First-principles data

| compound | symmetry | case | functional | E_vac − EF [eV] | measured |
|---|---|---|---|---|---|
| 1T-SiTe2 | P-3m1, no. 164 | (10-11) facet | r2SCAN+rVV10 | 5.30 | - |
| V5GeB2 | I4/mcm | (001) surface | r2SCAN+rVV10 | 4.78 | - |
| Y5CdTe4 | I4/m, no. 87 | (310) facet | r2SCAN+rVV10 | 3.35 | - |
| PrGaTe2 | Pmc21 | (010) surface | r2SCAN+rVV10 | 4.12 | - |
| 9R Li | R-3m | (10-17) surface | r2SCAN+rVV10 | 3.04 | Li (phase not stated): work function 2.9 eV (relatively uncertain value, field emission) |
| YNi3Si2 | C2/m, no. 12 | (11-3) facet | r²SCAN | 4.27 | - |
| Pr2Ni3Ge5 | Ibam, no. 72 | (101) facet, no spin | r²SCAN | 3.91 | - |
| Ti2Mo2C3 | C2/m, no. 12 | (31-1) facet | r²SCAN | 4.00 | - |